Simulation summary

the Ti-Ag compound Ti2Ag in No. 139 (+0.75% axial strain in the [100] direction) was studied in WC, where its electronic DOS in a window of about ±0.2 eV centered on the Fermi energy equals 0.689 states/eV per atom and its ⟨vF⟩ equals 3.309 10⁵ m/s.

Within HSE06 hybrid DFT, indium gold phosphide (In3Au2P5) in No. 123 (fixed In3Ga2P5 cell) is found to have an electronic DOS in a window of about ±0.2 eV centered on the Fermi energy of 0.346 states/eV per atom.

Within r2SCAN+rVV10, the Nb-V-Mo compound Nb2V3Mo in No. 166 (fixed Nb2Cr3Mo cell) is found to have an electronic DOS in a window of about ±0.2 eV centered on the Fermi energy of 0.646 states/eV per atom.

Within DFT-LDA, the In-Pd-Au-Sn compound In2PdAu3Sn3 in No. 156 is found to have an electronic DOS in a window of about ±0.2 eV centered on the Fermi energy of 0.355 states/eV per atom.

Within HSE06 hybrid DFT, the Nb-Pd compound NbPd2 in No. 71 ((001) in-plane biaxial strain of +1.2%) is found to have an electronic DOS in a window of about ±0.2 eV centered on the Fermi energy of 0.486 states/eV per atom, a ⟨vF⟩ of 6.643 10⁵ m/s, a strain energy per atom of 4.999 meV atom⁻¹ and an avg. in-plane stress (+ = tension) of 4.308 GPa.

Within DFT (PBEsol), the Ti-Ta-Mo compound TiTaMo4 in No. 65 is found to have an electronic DOS in a window of about ±0.2 eV centered on the Fermi energy of 0.574 states/eV per atom.

Co4Al3Si in P4/mmm (at 5 GPa) was studied in DFT (PBEsol), where its electronic DOS in a window of about ±0.2 eV centered on the Fermi energy equals 0.523 states/eV per atom, its spin polarization P close to the Fermi level equals 17.51 %, its largest local spin magnetic moment μ_spin equals 0.423 μ_B, its MAE (positive for easy axis) equals 0.000 meV atom⁻¹, its magnetocrystalline anisotropy energy density (positive for an easy axis) equals -0.001 MJ/m³ and its μ_orb of the most magnetic element equals 0.006 μ_B.

Within r2SCAN meta-GGA, the W-Nb compound W5Nb in No. 123 is found to have an electronic DOS in a window of about ±0.2 eV centered on the Fermi energy of 0.393 states/eV per atom.